* tetragonal La<sub>2</sub>Sc<sub>2</sub>Sb<sub>2</sub>P (I4/mmm), (100) surface plane, 12.0 Å thick: r2SCAN average DOS within approximately ±0.2 eV of the Fermi level 1.004 states/eV per atom
* triclinic Ga<sub>4</sub>Al<sub>4</sub>NP<sub>7</sub> (P1), cadmium on the gallium site (site 1 of 4), substituted fraction x = 1/8: r2SCAN+D4 (remark: doubtful: the moment doesn't fit the electron count, so bands are partly filled on this k-mesh) cell spin magnetic moment 0.556 Bohr magnetons, highest spin moment of any atom 0.122 Bohr magnetons
* tetragonal B<sub>4</sub>P<sub>3</sub>Sb (I-42m): PBEsol (remark: doubtful: it relaxed to a cell whose proportions differ from the given one's by over 8%) electron effective mass m* 0.30 mₑ
* orthorhombic V<sub>8</sub>AlGa<sub>3</sub> (Immm): PET-MAD-S 1.6 (machine-learned potential) formation energy from the elements -0.2 eV per atom
* trigonal InGaSTe (P-3m1): rVV10 average volume per atom 29 Å³/atom
* rhombohedral Ba<sub>7</sub>Al<sub>10</sub> (R-3m), neutral aluminum vacancy defect (site 2 of 3), barium-rich, 34 atoms/cell: SG4 (remark: doubtful: it includes the strain energy of another functional's geometry) formation energy 1.1 eV
* tetragonal TaP (I4<sub>1</sub>md), molybdenum on the tantalum site, substituted fraction x = 1/18: r2SCAN+rVV10+SOC ΔE<sub>sub</sub> 0.8 eV
* Fe4PtPd3 (Pmma), neutral Fe vacancy (site 2 of 2), 32-atom cell: PBEsol mean outward displacement of first-shell atoms from the defect site -0.011 Å, largest atomic shift in the host crystal 0.133 Å
* K₂RuCl₄Br₂ (100) (#139), 10.4 Å thick: HSE06 ionization potential (IP) 7.1 eV
* orthorhombic Cd<sub>5</sub>Se<sub>2</sub>Te<sub>3</sub> (Imm2), neutral tellurium vacancy defect (site 2 of 2), 30-atom cell, μ<sub>i</sub> = μ<sub>i</sub>(pure element): HSE06 formation energy 2.8 eV
* trigonal BaMg<sub>2</sub>FeH<sub>8</sub> (P-3m1): HSE06 theoretical largest gap near E<sub>F</sub> 3.555 eV, theoretical HOMO-LUMO energy gap ΔE<sub>HL</sub> 3.555 eV
* Ta₄IrRuAl₆ (P3̄m1): BEEF-vdW (remark: doubtful: it includes the strain energy of another functional's geometry) formation energy from the elements -0.5 eV per atom
* tetragonal Sc<sub>2</sub>PN (P4/mmm): r2SCAN average DOS within approximately ±0.4 eV of the Fermi level 0.070 states/eV per atom, G<sub>H</sub> 97.94 GPa, VRH-averaged elastic modulus E 235.3 GPa, excess enthalpy over a mechanical mixture of Fm-3m ScN and Fm-3m ScP 425.9 meV/atom, ν<sub>H</sub> 0.201, longitudinal sound speed in the polycrystalline material 8.460 km/s
* monoclinic MoW<sub>4</sub>Al (C2/m): SevenNet-0 (machine-learned potential) average volume per atom 16 Å³/atom
* trigonal ZrTi<sub>3</sub>C<sub>2</sub>S<sub>2</sub> (P3m1): PBEsol lowest zone-centre optic mode frequency (negative when imaginary) 137.8 cm-1
* orthorhombic TaWAs<sub>2</sub> (Amm2): r2SCAN average DOS within approximately ±0.4 eV of the Fermi level 0.533 states/eV per atom, excess enthalpy over a mechanical mixture of Cmcm WAs and Cmcm TaAs 7.559 meV/atom
* Bi3Te2S (P-3m1), Au substituting for Bi (next to 3 S), 1 in 18: rVV10 ΔE<sub>sub</sub> 1.6 eV
* orthorhombic YRuRh<sub>2</sub>C (Cmmm): LDA average DOS within approximately ±0.4 eV of the Fermi level 0.555 states/eV per atom
* monoclinic Ga<sub>2</sub>SeTe<sub>2</sub> (Cc), (010) surface plane, 14.0 Å thick: HISS electron affinity 4.1 eV
* monoclinic Ba<sub>2</sub>SrCaSe<sub>2</sub>S<sub>2</sub> (P2/m): GLLB-SC theoretical electronic band gap 4.2 eV
* RbMgIrCl6 (P312): TASK theoretical largest gap near E<sub>F</sub> 2.883 eV, theoretical HOMO-LUMO energy gap ΔE<sub>HL</sub> 2.883 eV
* tetragonal CaCoO (P4<sub>2</sub>/mmc): optB88-vdW magnetic moment 0.3 μB per atom
* tetragonal Y<sub>4</sub>HfC<sub>5</sub> (I4/m): PBEsol formation energy from the elements -0.2 eV per atom
* Cs₂PtCl₂Br₂ (#25), Te_Br, 1 of 8 replaced: r2SCAN cell spin magnetic moment 1 Bohr magnetons, highest spin moment of any atom 0.337 Bohr magnetons